[r²SCAN] interstitial O at the asymmetric 64° grain boundary (8 -9 1 12)/(3 2 -5 -18) in hcp Ru, site ranked 151 of 159 from the most stable by a learned potential, 0.8 solute atoms per nm² (remark: not checked against measurements): binding energy relative to the solute's most stable bulk Ru site, negative when bound = 0.32 eV